## Co$_{7}$PtSi$_{3}$Ge [Pm], B$_\text{i}^{0}$ center, 24-atom host supercell, chemical potentials taken from the elemental phases
DFT-HSE06 results
remark: doubtful: it includes the strain energy of another functional's geometry
ΔE$_{f}$: 1.94 eV

## In$_{7}$As$_{3}$Sb$_{4}$ [Cm], V$_\text{In}^{0}$ center (site 6 of 7), 42-atom host supercell, chemical potentials taken from the elemental phases
MACE-MPA-0 (machine-learned potential) results
ΔE$_{f}$: 1.08 eV

## Ag7Al [C2/m], neutral Ag vacancy (next to 12 Ag), 32-atom cell, Ag-rich
DFT-HSE06 results
remark: doubtful: it includes the strain energy of another functional's geometry
ΔE$_{f}$: 0.79 eV

## AlCuRh$_{2}$ [P4/mmm], Al$_\text{Rh}^{0}$ center, 32-atom host supercell, chemical potentials taken from the elemental phases
DFT-PBEsol results
ΔE$_{f}$: -0.38 eV

## Al$_{4}$CoRh$_{2}$ [P4/mmm], Rh$_\text{Co}^{0}$ center, 28-atom host supercell, chemical potentials taken from the elemental phases
AM05 results
remark: doubtful: it includes the strain energy of another functional's geometry
ΔE$_{f}$: -0.97 eV

## Sc$_{10}$As$_{3}$Se$_{3}$ [P$\bar{6}$2m], As$_\text{Sc}^{0}$ center (5-fold site), 32-atom host supercell, chemical potentials taken from the elemental phases
DFT-r2SCAN results
ΔE$_{f}$: -0.25 eV

## InAl2B2As5 [P1], neutral B vacancy (site 1 of 2), 30-atom cell, from the pure elements
DFT-PBEsol results
remark: doubtful
ΔE$_{f}$: 1.05 eV

## AlIn$_{2}$N$_{3}$ [P6$_{3}$mc], V$_\text{N}^{0}$ center (next to 3 Al and 1 In), 48-atom host supercell, chemical potentials taken from the elemental phases
DFT-r2SCAN results
ΔE$_{f}$: 3.83 eV

## SnIn$_{2}$YSe$_{4}$ [P2/m], Sn$_\text{In}^{0}$ center (site 1 of 2), 32-atom host supercell, chemical potentials taken from the elemental phases
DFT-PBEsol results
ΔE$_{f}$: -0.20 eV

## AlZn$_{2}$AgSc$_{4}$ [R$\bar{3}$m], V$_\text{Al}^{0}$ center, 32-atom host supercell, chemical potentials taken from the elemental phases
DFT-r2SCAN results
ΔE$_{f}$: 1.99 eV

## LaIr3Ni2 [P6/mmm], neutral Ir-on-Ni antisite, 36-atom cell, from the pure elements
DFT-HSE06 results
remark: doubtful: it includes the strain energy of another functional's geometry
ΔE$_{f}$: 0.28 eV

## Pb$_{2}$NaCsBr$_{6}$ [R3], Na$_\text{i}^{0}$ center, 30-atom host supercell, chemical potentials taken from the elemental phases
MACE-MPA-0 (machine-learned potential) results
ΔE$_{f}$: -1.56 eV